{"compound": "Cs2Ba2PuO6", "space_group": "No. 12", "method": "r2SCAN+U", "minimum plutonium–oxygen bond distance d_min [Å]": 2.09, "minimum barium–oxygen bond distance d_min [Å]": 2.65, "minimum cesium–oxygen bond distance d_min [Å]": 3.01}
{"compound": "C18H18S4", "space_group": "No. 14", "method": "r2SCAN+rVV10", "minimum carbon–hydrogen bond distance d_min [Å]": 1.08, "shortest C–C bond length [Å]": 1.38, "minimum carbon–sulfur bond distance d_min [Å]": 1.66}
{"compound": "AlTi7N8", "space_group": "Fm-3m", "method": "DFT (r2SCAN)", "minimum aluminum–nitrogen bond distance d_min [Å]": 2.04, "minimum titanium–nitrogen bond distance d_min [Å]": 2.11}
{"compound": "Rb3Ce2UTe6", "space_group": "No. 12", "method": "r2SCAN+rVV10", "minimum uranium–tellurium bond distance d_min [Å]": 3.19, "minimum cerium–tellurium bond distance d_min [Å]": 3.22, "minimum rubidium–tellurium bond distance d_min [Å]": 3.64}
{"compound": "Mg2CoIn", "space_group": "No. 63", "method": "DFT (r2SCAN)", "minimum cobalt–indium bond distance d_min [Å]": 2.63, "minimum magnesium–cobalt bond distance d_min [Å]": 2.81}
{"compound": "HfTaFe2", "space_group": "No. 123", "method": "DFT (r2SCAN)", "minimum tantalum–iron bond distance d_min [Å]": 2.64, "minimum hafnium–iron bond distance d_min [Å]": 2.74}
{"compound": "Ba2Pd5Sb4", "space_group": "No. 69", "method": "r2SCAN+rVV10", "minimum palladium–antimony bond distance d_min [Å]": 2.63, "minimum barium–antimony bond distance d_min [Å]": 3.60}
{"compound": "Ca5Bi3H", "space_group": "P63/mcm", "method": "r2SCAN+rVV10", "minimum calcium–hydrogen bond distance d_min [Å]": 2.80, "minimum calcium–bismuth bond distance d_min [Å]": 3.11}
{"compound": "YSc4Cu5", "space_group": "P4/mmm", "method": "DFT (r2SCAN)", "minimum scandium–copper bond distance d_min [Å]": 2.76, "minimum yttrium–copper bond distance d_min [Å]": 3.01}
{"compound": "Sc6OsZn5", "space_group": "Cmmm", "method": "DFT (r2SCAN)", "minimum scandium–osmium bond distance d_min [Å]": 2.79, "minimum scandium–zinc bond distance d_min [Å]": 2.82}
{"compound": "Mn(SO4)2", "space_group": "No. 12", "method": "r2SCAN+U+rVV10", "minimum sulfur–oxygen bond distance d_min [Å]": 1.41, "minimum manganese–oxygen bond distance d_min [Å]": 1.88}
{"compound": "Ba6MgGa2", "space_group": "No. 71", "method": "DFT (r2SCAN)", "shortest Ga–Ga bond length [Å]": 2.50, "minimum barium–gallium bond distance d_min [Å]": 3.39, "minimum barium–magnesium bond distance d_min [Å]": 3.74}
{"compound": "AgCuGe2Te4", "space_group": "No. 42", "method": "r2SCAN+rVV10", "minimum copper–tellurium bond distance d_min [Å]": 2.55, "minimum germanium–tellurium bond distance d_min [Å]": 2.69, "minimum silver–tellurium bond distance d_min [Å]": 2.77}
{"compound": "C21H16Cl2O", "space_group": "No. 2", "method": "r2SCAN+rVV10", "minimum carbon–hydrogen bond distance d_min [Å]": 1.08, "minimum carbon–oxygen bond distance d_min [Å]": 1.24, "shortest C–C bond length [Å]": 1.36, "minimum carbon–chlorine bond distance d_min [Å]": 1.73}
{"compound": "Na5AlS4", "space_group": "No. 11", "method": "DFT (r2SCAN)", "minimum aluminum–sulfur bond distance d_min [Å]": 2.27, "minimum sodium–sulfur bond distance d_min [Å]": 2.64}
{"compound": "C18H14F4N2O2", "space_group": "No. 2", "method": "r2SCAN+rVV10", "minimum hydrogen–oxygen bond distance d_min [Å]": 1.03, "minimum carbon–hydrogen bond distance d_min [Å]": 1.08, "minimum carbon–nitrogen bond distance d_min [Å]": 1.34, "minimum carbon–oxygen bond distance d_min [Å]": 1.34, "minimum carbon–fluorine bond distance d_min [Å]": 1.35, "shortest C–C bond length [Å]": 1.38}
{"compound": "Ti3FePt12", "space_group": "No. 123", "method": "DFT (r2SCAN)", "minimum titanium–platinum bond distance d_min [Å]": 2.71, "shortest Pt–Pt bond length [Å]": 2.76, "minimum iron–platinum bond distance d_min [Å]": 2.77}
{"compound": "Cu6NbO8", "space_group": "No. 22", "method": "r2SCAN+U", "minimum copper–oxygen bond distance d_min [Å]": 1.90, "minimum niobium–oxygen bond distance d_min [Å]": 2.13}
{"compound": "Mg4In3Bi4", "space_group": "No. 71", "method": "r2SCAN+rVV10", "minimum magnesium–bismuth bond distance d_min [Å]": 2.97, "minimum indium–bismuth bond distance d_min [Å]": 3.14, "minimum magnesium–indium bond distance d_min [Å]": 3.31}
{"compound": "Ba2Ag4Sb3As", "space_group": "No. 115", "method": "r2SCAN+rVV10", "minimum silver–antimony bond distance d_min [Å]": 2.74, "minimum silver–arsenic bond distance d_min [Å]": 2.77, "minimum barium–antimony bond distance d_min [Å]": 3.64}
{"compound": "NaPb2NpTe4", "space_group": "P2/m", "method": "r2SCAN+rVV10", "minimum neptunium–tellurium bond distance d_min [Å]": 3.14, "minimum sodium–tellurium bond distance d_min [Å]": 3.19, "minimum lead–tellurium bond distance d_min [Å]": 3.23}
{"compound": "MoFe5", "space_group": "No. 216", "method": "DFT (r2SCAN)", "shortest Fe–Fe bond length [Å]": 2.36, "minimum molybdenum–iron bond distance d_min [Å]": 2.78}
{"compound": "Sc3GeN2", "space_group": "No. 194", "method": "DFT (r2SCAN)", "minimum scandium–nitrogen bond distance d_min [Å]": 2.19, "minimum scandium–germanium bond distance d_min [Å]": 2.87}
{"compound": "MoZnSn4", "space_group": "I4/mcm", "method": "DFT (r2SCAN)", "minimum molybdenum–zinc bond distance d_min [Å]": 2.68, "minimum molybdenum–tin bond distance d_min [Å]": 2.90}
{"compound": "Ni2SnAs", "space_group": "Pmmn", "method": "DFT (r2SCAN)", "minimum nickel–arsenic bond distance d_min [Å]": 2.38, "minimum nickel–tin bond distance d_min [Å]": 2.62}
{"compound": "BaCuZn2", "space_group": "R3m", "method": "DFT (r2SCAN)", "minimum copper–zinc bond distance d_min [Å]": 2.51, "shortest Zn–Zn bond length [Å]": 2.55, "minimum barium–copper bond distance d_min [Å]": 3.22}
{"compound": "KScGeBr6", "space_group": "P-31c", "method": "r2SCAN+rVV10", "minimum scandium–bromine bond distance d_min [Å]": 2.65, "minimum germanium–bromine bond distance d_min [Å]": 2.78, "minimum potassium–bromine bond distance d_min [Å]": 3.21}
{"compound": "TiZn6Al", "space_group": "Cmmm", "method": "DFT (r2SCAN)", "minimum zinc–aluminum bond distance d_min [Å]": 2.53, "shortest Zn–Zn bond length [Å]": 2.64, "minimum titanium–zinc bond distance d_min [Å]": 2.72}
{"compound": "PdAuBr4", "space_group": "P-1", "method": "r2SCAN+rVV10", "minimum palladium–bromine bond distance d_min [Å]": 2.44, "minimum gold–bromine bond distance d_min [Å]": 2.54}
{"compound": "La3Y3Si4", "space_group": "No. 38", "method": "DFT (r2SCAN)", "shortest Si–Si bond length [Å]": 2.42, "minimum yttrium–silicon bond distance d_min [Å]": 3.04, "minimum lanthanum–silicon bond distance d_min [Å]": 3.05}
{"compound": "Y5AgAl4", "space_group": "No. 123", "method": "DFT (r2SCAN)", "minimum yttrium–aluminum bond distance d_min [Å]": 3.11, "minimum yttrium–silver bond distance d_min [Å]": 3.14}
{"compound": "Ca8RhAg2", "space_group": "No. 12", "method": "DFT (r2SCAN)", "minimum calcium–rhodium bond distance d_min [Å]": 2.95, "minimum calcium–silver bond distance d_min [Å]": 3.05}